Simulation summary

Formula; System; Functional; Remark; Result
rhombohedral PdCoO2(01-12) deposited on orthorhombic ScAlN2(010) [wurtzite (10-10)]; -; r²SCAN+rVV10 with HSE06 band edges; this method failed a lab check: a barrier's change between two metals on one substrate; "barrier height ΦBn 2.70 eV; barrier height ΦBp 1.51 eV"
Si(001) contacted by FeCo2Ga; -; r²SCAN with HSE06 band edges; this method failed its lab check; "barrier height ΦBn 0.53 eV; barrier height ΦBp 0.59 eV"
Si(110) contacted by TaN; -; r²SCAN with HSE06 band edges; this method failed its lab check; "barrier height ΦBn 0.32 eV; barrier height ΦBp 0.80 eV"
hexagonal Mg(10-10) deposited on orthorhombic InS(101); -; r²SCAN+rVV10 with HSE06 band edges; this method failed a lab check: a barrier's change between two metals on one substrate; "barrier height ΦBn 0.23 eV; barrier height ΦBp 1.66 eV"
R32 Ni3Se2(10-11) on R3m BaTiO3(11-20); -; r²SCAN+rVV10 with HSE06 band edges; this method failed a lab check: a barrier's change between two metals on one substrate; "barrier height ΦBn 0.39 eV; barrier height ΦBp 3.27 eV"
Cu(100) contact to monolayer WSi2N4; -; r²SCAN+rVV10 with HSE06 band edges; this method failed a lab check: a barrier's change between two contacts, against spectra; "barrier height ΦBn 0.691 eV; barrier height ΦBp 2.003 eV"
Si(111) contacted by HfC; -; r²SCAN with HSE06 band edges; this method failed its lab check; "barrier height ΦBn 0.29 eV; barrier height ΦBp 0.83 eV"
hexagonal NbB2(11-20) deposited on orthorhombic Ag2BaSnS4(010); -; r²SCAN+rVV10 with HSE06 band edges; this method failed a lab check: a barrier's change between two metals on one substrate; "barrier height ΦBn 0.97 eV; barrier height ΦBp 0.35 eV"
Cu3Au(111)/Ta2O5(111); -; r²SCAN+rVV10 with HSE06 band edges; -; barrier height ΦBn 1.05 eV
Sn in place of Ge at the interface of NiGe(101) on Ge(111); 1.79×10¹⁴ per cm²; hybrid DFT (HSE06); "an idealized interface; the same calculation in r2SCAN failed its lab check"; "electron SBH 0.45 eV; Schottky barrier height for holes 0.30 eV"
HfN(111)/GaN(0001) interface with S substituted for N; 2.85×10¹⁴ cm⁻²; DFT (r2SCAN); "the cell has a built-in field; a lone dopant may differ; an idealized interface; this method failed its lab check on Si and Ge"; "electron SBH 0.35 eV; Schottky barrier height for holes 2.00 eV"
IrO2 on ZnO(000-1); -; r²SCAN with HSE06 band edges; this method failed its lab check; "barrier height ΦBn 0.59 eV; barrier height ΦBp 1.91 eV"
c-BN(001) contacted by ErAu2; -; r²SCAN with HSE06 band edges; "this method failed its lab check; 4f levels left out"; "barrier height ΦBn 3.04 eV; barrier height ΦBp 2.74 eV"
NiAs-type RhTe(10-10) deposited on hexagonal Si3N4(10-10); -; r²SCAN+rVV10 with HSE06 band edges; this method failed a lab check: a barrier's change between two metals on one substrate; "barrier height ΦBn 4.03 eV; barrier height ΦBp 1.76 eV"
NiAl(110)/SrHfO3(001); -; r²SCAN+rVV10 with HSE06 band edges; -; barrier height ΦBn 1.90 eV
GaN(000-1) contacted by Au3Cu; -; r²SCAN with HSE06 band edges; this method failed its lab check; "barrier height ΦBn 2.72 eV; barrier height ΦBp 0.43 eV"
TiB2 on BP(110); -; r²SCAN with HSE06 band edges; "this method failed a lab check: a barrier's change between two contacts on one III–V crystal; this method failed a lab check: a barrier's change between two nitrides or other such compounds on Si or Ge"; "barrier height ΦBn 1.19 eV; barrier height ΦBp 0.75 eV"
amorphous Hf0.9Al0.1O1.19N0.51 on 4H-SiC; -; r²SCAN with hybrid band edges; "a learned potential made the glass; this method failed a lab check: barrier for electrons"; conduction band offset (Hf0.9Al0.1O1.19N0.51 relative to 4H-SiC) 0.251 eV
orthorhombic W2C(101) deposited on trigonal Pr2O2Se(0001); -; r²SCAN+rVV10 with HSE06 band edges; "this method failed a lab check: a barrier's change between two metals on one substrate; 4f levels left out"; "barrier height ΦBn 0.95 eV; barrier height ΦBp 2.05 eV"
TaN(10-10) [P-62m] deposited on monoclinic Sb2AsS2(20-1); -; r²SCAN+rVV10 with HSE06 band edges; this method failed a lab check: a barrier's change between two metals on one substrate; "barrier height ΦBn 0.47 eV; barrier height ΦBp 0.14 eV"
RhO2 on InAlP2(110); -; r²SCAN with HSE06 band edges; this method failed its lab check; "barrier height ΦBn 1.68 eV; barrier height ΦBp 0.55 eV"
GaN(10-10) contacted by Dy; -; r²SCAN with HSE06 band edges; "this method failed its lab check; 4f levels left out"; "barrier height ΦBn 0.61 eV; barrier height ΦBp 2.54 eV"
Cr3Si on Si(111), with segregated Ga; -; r²SCAN with HSE06 band edges; this method failed its lab check; "barrier height ΦBn 0.44 eV; barrier height ΦBp 0.68 eV"
rock-salt LaBi(100) deposited on cubic Hg3S2Cl2(100); -; r²SCAN+rVV10 with HSE06 band edges; this method failed a lab check: a barrier's change between two metals on one substrate; "barrier height ΦBn 0.13 eV; barrier height ΦBp 2.95 eV"